Simulation summary

Formula; Symmetry; System; Method; Remark; Result
α-quartz SiO2; P3221; Al on Si's site next to As on Si's site, charge -1, spin 1/2, about C1 symmetry, nucleus: O with 1 Si at 1.61 Å and 1 As at 1.84 Å, 1.84 Å from the atom with the most spin; DD-PBE0 on HSE06 geometries; this charge is never the stable one; "isotropic ¹⁷O HFCC -146 MHz; ¹⁷O dipolar hyperfine coupling T (A∥ = a_iso + 2T) -37.6 MHz; ¹⁷O nuclear quadrupole coupling e²Qq/h -5.96 MHz; integrated spin magnetization in the atom's Voronoi volume 0.217 electrons"
monoclinic hafnium oxide; #14; N_i-N_i complex, charge -1, spin 1/2, about Ci symmetry, nucleus: O with 4 Hf at 2.13 to 2.35 Å, 2.57 Å from the atom with the most spin, mean of 2 alike; r2SCAN on HSE06 geometries; in a test radical the isotropic part was over 25% off the all-electron value; "isotropic ¹⁷O HFCC -0.66 MHz; ¹⁷O dipolar hyperfine coupling T (A∥ = a_iso + 2T) -0.51 MHz"